Computed values

Crystal  Symmetry  Functional  Result
Mg$_3$AuAl$_3$Si$_2$  P$\bar{6}$2m  r2SCAN meta-GGA  average Bader charge of Mg 1.61 e; average Bader charge of Au -3.84 e; average Bader charge of Al 1.59 e; average Bader charge of Si -2.89 e
C$_9$H$_8$N$_2$O$_2$S  P2$_1$  r2SCAN+rVV10  average Bader charge of C 0.30 e; average Bader charge of H 0.13 e; average Bader charge of O -1.14 e; average Bader charge of N -0.81 e; average Bader charge of S 0.12 e
tetragonal Pt$_2$Si  -  r2SCAN meta-GGA  average Bader charge of Pt -0.79 e; average Bader charge of Si 1.58 e
SrAu$_6$In$_4$  P$\bar{6}$  r2SCAN meta-GGA  average Bader charge of Sr 1.48 e; average Bader charge of Au -0.68 e; average Bader charge of In 0.66 e
MgCdSe2  P3m1  r2SCAN+rVV10  average Bader charge of Mg 1.65 e; average Bader charge of Cd 0.82 e; average Bader charge of Se -1.23 e
Sr$_2$BN$_2$Br  R$\bar{3}$m  r2SCAN meta-GGA  average Bader charge of Sr 1.57 e; average Bader charge of B 2.11 e; average Bader charge of N -2.21 e; average Bader charge of Br -0.83 e
TaW7  R-3m  r2SCAN meta-GGA  average Bader charge of Ta 0.75 e; average Bader charge of W -0.11 e
La$_2$Pd$_5$Pt$_5$  Pmmm  r2SCAN meta-GGA  average Bader charge of La 1.77 e; average Bader charge of Pd -0.23 e; average Bader charge of Pt -0.48 e
NiPd$_2$Pt  P4mm  r2SCAN meta-GGA  average Bader charge of Ni 0.43 e; average Bader charge of Pd -0.07 e; average Bader charge of Pt -0.29 e
Pb$_2$Pu$_2$O$_7$  Cm  r2SCAN+U  average Bader charge of Pb 1.47 e; average Bader charge of Pu 2.60 e; average Bader charge of O -1.17 e
Sr$_2$RhF$_8$  C2/m  r2SCAN meta-GGA  average Bader charge of Sr 1.74 e; average Bader charge of Rh 2.05 e; average Bader charge of F -0.69 e
BaGaSnH  P3m1  r2SCAN meta-GGA  average Bader charge of Ba 1.32 e; average Bader charge of Ga 0.03 e; average Bader charge of Sn -0.78 e; average Bader charge of H -0.57 e
C$_7$H$_5$BrO$_2$  P2$_1$/c  r2SCAN+rVV10  average Bader charge of C 0.21 e; average Bader charge of H 0.20 e; average Bader charge of O -1.21 e; average Bader charge of Br -0.05 e
BaWO$_4$-II  -  r2SCAN meta-GGA  average Bader charge of Ba 1.67 e; average Bader charge of W 3.06 e; average Bader charge of O -1.18 e
Rb3CmF8  I4/mmm  r2SCAN meta-GGA  average Bader charge of Rb 0.92 e; average Bader charge of Cm 2.77 e; average Bader charge of F -0.69 e
TbPdGe  Imm2  r2SCAN meta-GGA  average Bader charge of Tb 1.62 e; average Bader charge of Pd -0.98 e; average Bader charge of Ge -0.64 e
Ca$_3$Pd$_4$In$_2$  C2/m  r2SCAN meta-GGA  average Bader charge of Ca 1.39 e; average Bader charge of Pd -1.05 e; average Bader charge of In 0.02 e
Rb$_4$BiH  Cmcm  r2SCAN+rVV10  average Bader charge of Rb 0.69 e; average Bader charge of Bi -1.99 e; average Bader charge of H -0.77 e
CuFeF$_6$  Fm$\bar{3}$m  r2SCAN+U  average Bader charge of Cu 1.82 e; average Bader charge of Fe 2.21 e; average Bader charge of F -0.67 e
TiCo$_6$As$_4$  P$\bar{6}$m2  r2SCAN meta-GGA  average Bader charge of Ti 1.45 e; average Bader charge of Co 0.10 e; average Bader charge of As -0.52 e
Sc$_3$VRu$_4$  P4/mmm  r2SCAN meta-GGA  average Bader charge of Sc 1.48 e; average Bader charge of V 1.14 e; average Bader charge of Ru -1.39 e
Ba2Pt5Ga4  Fmmm  r2SCAN meta-GGA  average Bader charge of Ba 1.33 e; average Bader charge of Pt -0.93 e; average Bader charge of Ga 0.50 e
L12 LuPt3  Pm-3m  r2SCAN meta-GGA  average Bader charge of Lu 1.76 e; average Bader charge of Pt -0.59 e
RbHgFe$_2$Cl$_8$  C2/m  r2SCAN+U+rVV10  average Bader charge of Rb 0.89 e; average Bader charge of Hg 0.67 e; average Bader charge of Fe 1.59 e; average Bader charge of Cl -0.59 e